First-principles data

Task: estimate the PBEsol+DMFT result for Co4Al3Ge in P4/mmm.
Answer: maximum dynamically screened moment of a d shell in the paramagnetic state 0.290 μ_B, largest instantaneous d-shell moment m_inst 1.339 μ_B and quasiparticle mass renormalization 1.518

Task: estimate the PBEsol+DMFT result for Rh6Cu3SnSi2 in Immm.
Answer: maximum dynamically screened moment of a d shell in the paramagnetic state 0.045 μ_B, largest instantaneous d-shell moment m_inst 1.153 μ_B and quasiparticle mass renormalization 1.118

Task: estimate the PBEsol+DMFT result for HgMn4S2Te3 in R3m (cell parameters taken from HgZn4S2Te3).
Answer: maximum dynamically screened moment of a d shell in the paramagnetic state 4.791 μ_B and largest instantaneous d-shell moment m_inst 4.813 μ_B

Task: estimate the PBEsol+DMFT result for RuCo2Ni2 in R-3m (+1.6% biaxial strain in (0001), no Poisson relaxation).
Answer: maximum dynamically screened moment of a d shell in the paramagnetic state 1.082 μ_B, largest instantaneous d-shell moment m_inst 1.728 μ_B and quasiparticle mass renormalization 2.554

Task: estimate the PBEsol+DMFT result for marcasite-type RuTe2 in Pnnm.
Answer: maximum dynamically screened moment of a d shell in the paramagnetic state 0.018 μ_B and largest instantaneous d-shell moment m_inst 1.327 μ_B

Q: What does PBEsol+DMFT give for Ti3Zn2Ge in P4/mmm?
A: The maximum dynamically screened moment of a d shell in the paramagnetic state is 0.522 μ_B, the largest instantaneous d-shell moment m_inst is 1.765 μ_B and the quasiparticle mass renormalization is 1.426.

Q: What does PBEsol+DMFT give for HfZrV2Sn2 in Cmcm?
A: The maximum dynamically screened moment of a d shell in the paramagnetic state is 0.411 μ_B, the largest instantaneous d-shell moment m_inst is 1.976 μ_B and the quasiparticle mass renormalization is 1.338.

Task: estimate the PBEsol+DMFT result for Y3NiIn2Al3 in P-62m.
Answer: maximum dynamically screened moment of a d shell in the paramagnetic state 0.000 μ_B, largest instantaneous d-shell moment m_inst 1.014 μ_B and quasiparticle mass renormalization 1.029

Task: estimate the PBEsol+DMFT result for Nb3In in P6_3/mmc.
Answer: maximum dynamically screened moment of a d shell in the paramagnetic state 0.180 μ_B, largest instantaneous d-shell moment m_inst 1.744 μ_B and quasiparticle mass renormalization 1.142

Task: estimate the PBEsol+DMFT result for Rh3CuGa2 in P-3m1.
Answer: maximum dynamically screened moment of a d shell in the paramagnetic state 0.080 μ_B, largest instantaneous d-shell moment m_inst 1.176 μ_B and quasiparticle mass renormalization 1.128

Task: estimate the PBEsol+DMFT result for Hf4PtPd in P4/mmm.
Answer: maximum dynamically screened moment of a d shell in the paramagnetic state 0.015 μ_B, largest instantaneous d-shell moment m_inst 0.808 μ_B and quasiparticle mass renormalization 1.004

Task: estimate the PBEsol+DMFT result for TiF in R-3m (1.5 GPa).
Answer: maximum dynamically screened moment of a d shell in the paramagnetic state 0.084 μ_B, largest instantaneous d-shell moment m_inst 1.551 μ_B and quasiparticle mass renormalization 1.245

Task: estimate the PBEsol+DMFT result for TaRu5Si4 in P4/mmm (+1.5% biaxial strain in (110), no Poisson relaxation).
Answer: maximum dynamically screened moment of a d shell in the paramagnetic state 0.073 μ_B, largest instantaneous d-shell moment m_inst 1.448 μ_B and quasiparticle mass renormalization 1.068

Task: estimate the PBEsol+DMFT result for TiWAlC in P-3m1.
Answer: maximum dynamically screened moment of a d shell in the paramagnetic state 0.039 μ_B, largest instantaneous d-shell moment m_inst 1.551 μ_B and quasiparticle mass renormalization 1.044

Q: What does PBEsol+DMFT give for Ni2CuIn in P4/mmm?
A: The maximum dynamically screened moment of a d shell in the paramagnetic state is 0.056 μ_B, the largest instantaneous d-shell moment m_inst is 0.966 μ_B and the quasiparticle mass renormalization is 1.358.

Task: estimate the PBEsol+DMFT result for MnCdSe2 in R-3m (cell parameters taken from MnHgSe2).
Answer: maximum dynamically screened moment of a d shell in the paramagnetic state 3.340 μ_B and largest instantaneous d-shell moment m_inst 3.567 μ_B